First-principles data

SOGGA11 predicts that BaTa2P2 (space group I4/mmm) (on the lattice of BaV2P2) has a near-Fermi-level density of states (DOS, window half-width ≈ 0.2 eV) of 0.387 states/eV per atom.